{"compound": "ordered Cd₀.₅Zn₀.₅O", "space_group": "R3m", "system": "nitrogen on the oxygen site (NO) (next to 3 Cd and 1 Zn), 1 in 16", "method": "r²SCAN+rVV10", "computed energy gap between occupied and unoccupied states [eV]": 0.000}
{"compound": "W13Cr3", "space_group": "Amm2", "method": "DFT (r2SCAN)", "near-Fermi-level density of states (DOS, window half-width ≈ 0.4 eV) [states/eV per atom]": 0.509}
{"compound": "ScNbRuRh", "space_group": "F-43m", "system": "(110) surface plane, 13.4 Å film", "method": "DFT (LDA)", "remark": "doubtful: it includes the strain energy of another functional's geometry", "surface energy σ [J/m2]": 2.19}
{"compound": "SrPt₃Ga₂", "space_group": "P6/mmm", "system": "neutral gallium-on-platinum antisite (GaPt), 36-atom cell, from the pure elements", "method": "DFT (r2SCAN)", "formation energy [eV]": 1.59}
{"compound": "Sc₂HfNiCu₂Al₃", "space_group": "Cm", "method": "BEEF-vdW", "near-Fermi-level density of states (DOS, window half-width ≈ 0.4 eV) [states/eV per atom]": 0.576}
{"compound": "CdSn3Zn2O6", "space_group": "Pm", "system": "S substituting for O (site 3 of 6), 1 in 12", "method": "r²SCAN+D3(BJ)", "ΔV/V (per-atom volumes) [%]": 5.740}
{"compound": "tetragonal CsO2", "space_group": "I4/mmm", "system": "Ba substituting for Cs, 1 in 8", "method": "DFT-PBEsol", "substitution energy [eV]": -3.28}
{"compound": "ZrNb₂N₃", "space_group": "P-6m2", "system": "neutral nitrogen vacancy (VN) (site 2 of 3), 48-atom cell", "method": "r²SCAN+rVV10", "near-Fermi-level density of states (DOS, window half-width ≈ 0.4 eV) [states/eV per atom]": 0.354}